Calculated properties

With PBEsol, we obtain for Al$_4$LaO$_{12}$Sc$_3$ in Im-3m, cubic a ΔE$_f$ of -3.09 eV per atom.
Calculations on PPd$_2$ in Fm-3m, cubic with AM05 (remark: doubtful: it includes the strain energy of another functional's geometry) yield a ΔE$_f$ of -0.44 eV per atom.
With rSCAN, we obtain for CsN$_4$NbRbV in F-43m, cubic (remark: doubtful: it includes the strain energy of another functional's geometry) a ΔE$_f$ of -0.95 eV per atom.
With TM, we obtain for Au$_6$In$_2$Pd in C2/m, monoclinic (remark: doubtful: it includes the strain energy of another functional's geometry) a ΔE$_f$ of -0.20 eV per atom.
With r²SCAN+SOC, we obtain for Pd8SbSe2 in C2/m (remark: doubtful: it includes the strain energy of another functional's geometry) a ΔE$_f$ of -0.26 eV per atom.
With mBEEF, we obtain for CaCu$_4$Ni$_2$ in I4/mmm, tetragonal (remark: doubtful: it includes the strain energy of another functional's geometry) a ΔE$_f$ of -0.03 eV per atom.
Calculations on HgZn3S3Se in R3m with BEEF-vdW (remark: doubtful: it includes the strain energy of another functional's geometry) yield a ΔE$_f$ of -0.61 eV per atom.
With MACE-MPA-0 (machine-learned potential), we obtain for As$_4$BiSb$_3$Se$_4$ in Cm, monoclinic (remark: doubtful: it includes the strain energy of another functional's geometry) a ΔE$_f$ of -0.07 eV per atom.
With PET-MAD-S 1.6 (machine-learned potential), we obtain for In4GaTe5 in Immm a ΔE$_f$ of -0.37 eV per atom.
Calculations on Ga$_2$LaLuO$_6$ in R32, rhombohedral with PBEsol yield a ΔE$_f$ of -2.71 eV per atom.
Calculations on CGe$_4$Si$_4$Sn in Cm, monoclinic with MACE-MPA-0 (machine-learned potential) yield a ΔE$_f$ of 0.20 eV per atom.
With SevenNet-l3i5 (machine-learned potential), we obtain for Ag$_2$SrTe$_2$ in P-3m1, trigonal a ΔE$_f$ of -0.76 eV per atom.